First-principles data

Task: estimate the r2SCAN meta-GGA result for the (100) face of lanthanum magnesium germanide La4Mg7Ge6 (space group C2/m, No. 12) (alternative slab cut).
Answer: E_surf 0.9 J m⁻²

Q: What does r2SCAN meta-GGA give for the (111) face of sodium silver tantalum oxide NaAgTa2O6 (space group C2/m, No. 12)?
A: The E_surf is 0.7 J m⁻².

Task: estimate the r2SCAN meta-GGA result for the (001) face of zinc hafnium ruthenium oxide Zn15Hf16RuO48 (space group P1, No. 1).
Answer: E_surf 1.6 J m⁻²

Q: What does r2SCAN meta-GGA give for the (120) face of bridgmanite (MgSiO3)?
A: The E_surf is 1.1 J m⁻².

Q: What does r²SCAN+rVV10 give for the (011) face of CuGaTeS (space group I2_12_12_1, No. 24)?
A: The E_surf is 0.5 J m⁻².

Task: estimate the r²SCAN+rVV10 result for the (011) surface of BaAl2Te4 (space group Cccm).
Answer: E_surf 0.3 J m⁻²

Q: What does r2SCAN meta-GGA give for the (10-1) face of titanium tin tungsten oxide Ti15Sn4WO40 (space group P1, No. 1) (remark: may be polar)?
A: The E_surf is 1.1 J m⁻².

Task: estimate the r2SCAN meta-GGA result for the (001) face of cesium thorium iridium germanide CsThIr4Ge4 (space group P4/mmm, No. 123).
Answer: E_surf 0.3 J m⁻²